Computed values

* substitutional chlorine impurity (Cl_O) in amorphous InGaZnO4 prepared by melt quenching at 270 K/ps, charge +1, as a chloride ion, with Cl bonded to Zn at 2.22 Å, Zn at 2.34 Å, In at 2.83 Å: DFT (r2SCAN) (remark: a learned potential made the glass) highest harmonic wavenumber of the defect's atoms, with the host held 301 cm-1, Bader charge of that Cl -0.62 e
* interstitial F in amorphous In-Ga-Zn oxide (In:Ga:Zn = 4:2:3), charge -1, as a fluoride ion, with F bonded to Zn at 2.04 Å, In at 2.13 Å: DFT (r2SCAN) (remark: a learned potential made the glass) highest harmonic wavenumber of the defect's atoms, with the host held 426 cm-1, Bader charge of that F -0.80 e
* Cl_i defect in amorphous In-Zn oxide, cation ratio In:Zn = 1:1, charge -1, as a chloride ion, with Cl bonded to In at 2.51 Å, Zn at 2.57 Å, Zn at 2.69 Å, Zn at 2.75 Å: DFT (r2SCAN) (remark: a learned potential made the glass) highest harmonic wavenumber of the defect's atoms, with the host held 307 cm-1, Bader charge of that Cl -0.69 e
* nitrogen substituting for oxygen in amorphous indium zinc oxide with In:Zn = 5:1, charge -1, as a nitride ion, with N bonded to Zn at 2.02 Å, In at 2.16 Å, In at 2.25 Å, In at 2.25 Å, In at 2.60 Å: DFT (r2SCAN) (remark: a learned potential made the glass) highest harmonic wavenumber of the defect's atoms, with the host held 546 cm-1, Bader charge of that N -1.58 e
* fluorine substituting for oxygen in amorphous indium zinc oxide with In:Zn = 1:5, charge -1, as a fluoride ion, with two electrons trapped near it, with F bonded to Zn at 2.04 Å, In at 2.21 Å, In at 2.54 Å: DFT (r2SCAN) (remark: a learned potential made the glass; in a larger cell the conduction band may take its electrons) highest harmonic wavenumber of the defect's atoms, with the host held 363 cm-1, Bader charge of that F -0.82 e
* F on O's site in amorphous In-Ga-Zn oxide (In:Ga:Zn = 3:1:1), charge +1, as a fluoride ion, with F bonded to Zn at 2.15 Å, In at 2.21 Å, In at 2.33 Å: DFT (r2SCAN) (remark: a learned potential made the glass) highest harmonic wavenumber of the defect's atoms, with the host held 319 cm-1, Bader charge of that F -0.81 e
* nitrogen substituting for oxygen in amorphous indium gallium oxide with In:Ga = 1:5, charge -1, as a nitride ion, with N bonded to Ga at 1.92 Å, Ga at 1.98 Å, Ga at 1.99 Å, In at 2.16 Å: DFT (r2SCAN) (remark: a learned potential made the glass) highest harmonic wavenumber of the defect's atoms, with the host held 684 cm-1, Bader charge of that N -1.60 e
* one Cl atom replacing one O atom in amorphous In-Ga-Zn oxide (In:Ga:Zn atomic ratio 1:2:1), charge -1, as a chloride ion, with two electrons trapped near it, with Cl bonded to In at 2.61 Å, In at 2.76 Å, In at 2.82 Å: DFT (r2SCAN) (remark: a learned potential made the glass; the ion has left its site, so it's more like an interstitial near a neutral vacancy) highest harmonic wavenumber of the defect's atoms, with the host held 224 cm-1, Bader charge of that Cl -0.68 e
* fluorine substituting for oxygen in amorphous indium gallium oxide with In:Ga = 1:1, fluoride-type F with bonds of 1.94 Å to Ga and of 2.28 and 2.30 Å to In, defect in the +1 state: DFT (r2SCAN) (remark: a learned potential made the glass) highest harmonic wavenumber of the defect's atoms, with the host held 398 cm-1, Bader charge of that F -0.79 e
* interstitial O in amorphous In-Ga oxide (In:Ga = 3:1), charge -2, as an oxide ion, with O bonded to Ga at 1.88 Å, Ga at 1.88 Å, In at 2.07 Å: DFT (r2SCAN) (remark: a learned potential made the glass) highest harmonic wavenumber of the defect's atoms, with the host held 666 cm-1, Bader charge of that O -1.31 e
* Cl interstitial in amorphous In-Ga-Zn-O (In:Ga:Zn = 4:1:1), charge -1, as a chloride ion, with Cl bonded to Zn at 2.47 Å, In at 2.49 Å, In at 2.75 Å, In at 2.96 Å: DFT (r2SCAN) (remark: a learned potential made the glass) highest harmonic wavenumber of the defect's atoms, with the host held 288 cm-1, Bader charge of that Cl -0.67 e
* fluorine substituting for oxygen in amorphous gallium zinc oxide with Ga:Zn = 5:1, +1 charge state, F as fluoride coordinated to three Ga atoms at 1.93, 2.17 and 2.20 Å: DFT (r2SCAN) (remark: a learned potential made the glass) highest harmonic wavenumber of the defect's atoms, with the host held 399 cm-1, Bader charge of that F -0.79 e
* one F atom replacing one O atom in amorphous In-Ga-Zn oxide (In:Ga:Zn atomic ratio 2:1:2), charge -1, as a fluoride ion, with two electrons trapped near it, with F bonded to Zn at 1.97 Å, Zn at 2.19 Å, In at 2.36 Å: DFT (r2SCAN) (remark: a learned potential made the glass; in a larger cell the conduction band may take its electrons) highest harmonic wavenumber of the defect's atoms, with the host held 378 cm-1, Bader charge of that F -0.81 e
* water molecule taken up intact or as two OH groups by an amorphous oxide of indium, gallium and zinc in the atomic ratio 2:1:3, charge 0, as two hydroxyls, with O bonded to Zn at 2.01 Å, In at 2.18 Å, In at 2.30 Å, and O bonded to Zn at 1.92 Å, In at 2.13 Å: DFT (r2SCAN) (remark: a learned potential made the glass) highest harmonic wavenumber of the defect's atoms, with the host held 3021 cm-1, mean Bader charge of that O -1.28 e
* fluorine substituting for oxygen in amorphous indium gallium oxide with In:Ga = 2:1, charge -1, as a fluoride ion, with two electrons trapped near it, with F bonded to Ga at 1.87 Å, Ga at 2.14 Å: DFT (r2SCAN) (remark: a learned potential made the glass; in a larger cell the conduction band may take its electrons) highest harmonic wavenumber of the defect's atoms, with the host held 423 cm-1, Bader charge of that F -0.79 e
* nitrogen substituting for oxygen in amorphous indium zinc oxide with In:Zn = 2:1, charge -1, as a nitride ion, with N bonded to In at 2.09 Å, In at 2.10 Å, In at 2.11 Å, In at 2.22 Å: DFT (r2SCAN) (remark: a learned potential made the glass) highest harmonic wavenumber of the defect's atoms, with the host held 721 cm-1, Bader charge of that N -1.54 e
* chlorine substituting for oxygen in amorphous gallium zinc oxide with Ga:Zn = 1:1, charge +1, as a chloride ion, with Cl bonded to Ga at 2.33 Å, Ga at 2.37 Å, Zn at 2.44 Å: DFT (r2SCAN) (remark: a learned potential made the glass) highest harmonic wavenumber of the defect's atoms, with the host held 288 cm-1, Bader charge of that Cl -0.62 e
* Cl interstitial in amorphous In-Ga-Zn-O (In:Ga:Zn = 1:3:2), charge -1, as a chloride ion, with Cl bonded to Ga at 2.52 Å, Ga at 2.59 Å, Zn at 2.67 Å: DFT (r2SCAN) (remark: a learned potential made the glass) highest harmonic wavenumber of the defect's atoms, with the host held 233 cm-1, Bader charge of that Cl -0.70 e
* interstitial O in amorphous Ga-Zn oxide (Ga:Zn = 1:5), charge -2, as an oxide ion, with O bonded to Ga at 1.79 Å, Zn at 1.91 Å, Zn at 2.02 Å: DFT (r2SCAN) (remark: a learned potential made the glass) highest harmonic wavenumber of the defect's atoms, with the host held 676 cm-1, Bader charge of that O -1.30 e
* one N atom replacing one O atom in amorphous In-Ga-Zn oxide (In:Ga:Zn atomic ratio 2:3:1), net defect charge -1, nitrogen as nitride, bound to gallium at 1.94 Å and to three indium atoms at 2.08, 2.15 and 2.18 Å: DFT (r2SCAN) (remark: a learned potential made the glass) highest harmonic wavenumber of the defect's atoms, with the host held 738 cm-1, Bader charge of that N -1.57 e
* one added water molecule (whole or as two hydroxyls) in amorphous In-Ga-Zn oxide (In:Ga:Zn = 3:2:1), charge 0, as two hydroxyls, with O bonded to Ga at 1.98 Å, In at 2.23 Å, In at 2.44 Å, and O bonded to Ga at 1.97 Å, In at 2.18 Å: DFT (r2SCAN) (remark: a learned potential made the glass) highest harmonic wavenumber of the defect's atoms, with the host held 3414 cm-1, mean Bader charge of that O -1.29 e
* one Cl atom replacing one O atom in amorphous In-Ga-Zn oxide (In:Ga:Zn atomic ratio 2:1:1), charge +1, as a chloride ion, with Cl bonded to Zn at 2.29 Å, In at 2.40 Å, Zn at 2.49 Å: DFT (r2SCAN) (remark: a learned potential made the glass) highest harmonic wavenumber of the defect's atoms, with the host held 346 cm-1, Bader charge of that Cl -0.64 e
* nitrogen substituting for oxygen in amorphous gallium zinc oxide with Ga:Zn = 2:1, charge -1, as a nitride ion, with N bonded to Ga at 1.90 Å, Zn at 1.92 Å, Zn at 1.92 Å, Ga at 1.95 Å: DFT (r2SCAN) (remark: a learned potential made the glass) highest harmonic wavenumber of the defect's atoms, with the host held 719 cm-1, Bader charge of that N -1.59 e
* one F atom replacing one O atom in amorphous In-Ga-Zn oxide (In:Ga:Zn atomic ratio 2:2:1), charge -1, as a fluoride ion, with two electrons trapped near it, with F bonded to Ga at 1.90 Å, Ga at 2.03 Å, In at 2.47 Å: DFT (r2SCAN) (remark: a learned potential made the glass; in a larger cell the conduction band may take its electrons) highest harmonic wavenumber of the defect's atoms, with the host held 452 cm-1, Bader charge of that F -0.81 e